r²SCAN predicts that Al5BAs6 (P3m1) has a cell volume per atom of 21.4 Å3/atom.